Calculated properties

We ran PBE0-D3(BJ)/SMD//B3LYP-D4 on the aqueous SiF3-OSi(OH)3 + HF reaction (Si–O cleavage, SiO2 cluster model) (1 extra explicit H2O, etchant concentration 1 mol/L, stepwise via adduct) (remark: this method missed its lab check; the change with temperature is unreliable; rough, as its top isn't a saddle) and found that its log₁₀(k_TST/s⁻¹) per bond (80 °C, [etchant] = 1 M) is 5.8.
When Si–O bond hydrolysis of SiH2(SiH3)–OH (Si cluster model) in water (associative mechanism, in pure water, 3 extra water molecules treated explicitly) is calculated with LC-ωPBE-D3(BJ)/SMD//B3LYP-D4 (remark: this method missed its lab check; the change with temperature is unreliable), the per-bond log10 TST rate (rate in s⁻¹) in water alone at T = 80 °C is -2.3 and the per-bond log10 TST rate (rate in s⁻¹) in water alone at T = 160 °C is -1.0.